Simulation summary

[r²SCAN] trigonal Ge2SbScTe5 (P3m1): theoretical minimum direct band gap = 0.417 eV
[LDA] hexagonal HINi (P63/mmc): average volume per atom = 17 Å³ per atom
[GGA-PBE] tetragonal Br6CaRb2Sn (P4/mmm): E_f = -1.6 eV/atom
[r²SCAN] monoclinic S4Se4Sn3Ti (C2/m), +3% biaxial strain in the (010) plane: cell length a = 13.11 Å, b-axis length = 7.363 Å, cell length c = 7.736 Å, D_calc = 4.579 g/cc, avg. NN distance r_NN = 2.575 Å, minimum distance from S to its nearest neighbors = 2.477 Å
[PET-OMAD-S (machine-learned potential)] Ta5NbRu6 (C2/m), at 2 GPa: average volume per atom = 15 Å³ per atom
[MACE-MPA-0 (machine-learned potential)] tetragonal FeMn2Ni3 (P4mm): average volume per atom = 11 Å³ per atom
[MACE-MPA-0 (machine-learned potential)] Ti4Al2CP (P-3m1): arithmetic mean of the Voigt and Reuss shear moduli = 72.30 GPa, Young's modulus E in the Hill approximation = 183.8 GPa, C11 = 192.5 GPa, C12 = 84.46 GPa, C13 = 101.9 GPa, C33 = 263.3 GPa
[GGA-PBE] orthorhombic MgO10Sn4Zn (Amm2): CBM effective mass = 0.24 m_e
[PET-OMAD-S (machine-learned potential)] gamma-CuTi, at 4 GPa: lowest optical phonon frequency at Γ (imaginary shown as negative) = 185.3 cm⁻¹
[MACE-MPA-0 (machine-learned potential)] chalcopyrite CuInSe2 (I-42d): lowest optical phonon frequency at Γ (imaginary shown as negative) = 56.17 cm⁻¹
[rigid-ion Morse (force field)] orthorhombic Ge2O8SiSn (Cmm2), +2% biaxial strain in the (001) plane: average volume per atom = 10 Å³ per atom
[SevenNet-l3i5 (machine-learned potential)] tetragonal AlO6Pb2Ta (P4/mmm): E_f = -2.2 eV/atom